Simulation summary

Q: What does DFT-r2SCAN give for a C dangling bond (backed by three C, a C on a Si site of the top layer) with added SH near the interface of SiO2 on the polar faces of 4H-SiC (model 4) (at a depth of 1.1 Å in 4H-SiC, measured from interface 1 between its Si face (0001) and SiO2) (remark: one site in one model; one charge is only metastable; a lower structure may be missing; its depth differs with its charge; the same calculation in HSE06 missed its lab check)?
A: The transition level above valence band of 4H-SiC (+1/0) is -0.28 eV.